Compound, Space group, Case, Method, Result
orthorhombic Hg₂MgS₃, Imm2, "(010) surface plane, outermost layer HgS, subsurface MgS", r²SCAN+rVV10, displacement of surface sulfur atoms away from the middle of the slab 0.16 Å; displacement of surface mercury atoms away from the middle of the slab -0.53 Å
orthorhombic Ni₄La₃Si₄, Immm, "(010) surface plane, outermost layer Ni4La3Si4, subsurface Ni4La3Si4", DFT (r2SCAN), displacement of surface lanthanum atoms away from the middle of the slab -0.11 Å
NiAs-type IrSn, P63/mmc, "(10-11) surface, ending in half a plane of Ir over Sn", DFT (r2SCAN), displacement of surface iridium atoms away from the middle of the slab -0.20 Å
orthorhombic CuCo₂Y₂, Immm, "(011) surface plane, outermost layer half a plane of Cu, subsurface Co", DFT (r2SCAN), displacement of surface copper atoms away from the middle of the slab -0.29 Å